InRh5Nb4 in P4/mmm | r2SCAN | In 5p orbital occupancy per atom 2.1 | band center ε_5p − EF of occupied In states -4.07 eV
V2PbO6 in Pnma | r2SCAN | average volume per atom 12.7 Å3/atom
C11H12Br2N2Pd in P-1 | r²SCAN+rVV10 shifted to the HSE06 gap | refractive index (589 nm, 34° from c) 1.83 | n (λ = 589 nm, E at 12° to a) 1.99 | refractive index at 589 nm for light polarized at 32° to b 2.20
AgBaB3S6 in Cc | r2SCAN | centroid of the occupied S 3p PDOS (E_VBM = 0) -2.92 eV
InCuRh2B in P4/mmm | r2SCAN | mean atoms-in-molecules (AIM) basin volume for Rh 16.6 Å³ | mean atoms-in-molecules (AIM) basin volume for Cu 11.6 Å³ | mean atoms-in-molecules (AIM) basin volume for In 15.9 Å³ | mean atoms-in-molecules (AIM) basin volume for B 6.8 Å³
Pb3Th in Pm-3m | r2SCAN | unscreened Drude plasma energy 6.66 eV | Q_LSP (−ε′/ε″) at 633 nm 0.47 | solar-weighted absorptance of an optically thick sample 29 % | luminous transmittance T_lum for a 10 nm thin film 17 % | absorptive part ε2 of the interband dielectric function averaged from 800 to 2500 nm 29
Ag4NiTeO6 in P-1 | r²SCAN+U | saturation magnetization 0.14 T
BaCa8Mg4 in I4/mmm | r2SCAN | compression modulus 20 GPa